{"formula": "Al4P3Sb", "sg": "Cm", "case": "on the lattice of Ga4P3Sb", "xc": "DFT (PBE)", "theoretical Eg [eV]": 0.80}
{"formula": "FeNb2VO8", "sg": "Imm2", "xc": "DFT (r2SCAN)", "maximum local spin moment [μ_B]": 4.100}